First-principles data

InGaAsSb in P-4m2, Pb substituting for Ga, 25% Pb by r2SCAN+SOC → computed gap between filled and empty levels 0.000 eV
HfZr3NbN5 in Cm by HISS → density of states within about 0.4 eV of the Fermi level 0.261 states/eV per atom